Simulation summary

| Compound | Functional | Work of separation [J/m²] | Shortest distance across [Å] | Contact potential [eV] |
|---|---|---|---|---|
| P-6m2 WC(11-20) on Fm-3m CoSi2(111) | r2SCAN+rVV10 | 3.67 | 1.85 | -0.485 |